r2SCAN predicts that RuLiO3 (No. 47) has an electronic density of states near the Fermi level (within about 0.2 eV) of 0.663 states/eV per atom.